crystal  space group  system  method  m*h,cond (HSE06 bands) [m₀]
6R-PbI2  -  carriers: holes  a thermal average over PBEsol's bands (fitted to HSE06's, with spin-orbit coupling)  0.696
Ra2AuBi  Fm-3m, #225  carriers: holes  a thermal average over PBEsol's bands (fitted to HSE06's, with spin-orbit coupling)  0.312
CsCl-type KH  -  carriers: holes  a thermal average over PBEsol's bands (fitted to HSE06's)  0.519
LiH  Fm-3m, #225  -  a thermal average over PBEsol's bands (fitted to HSE06's)  0.498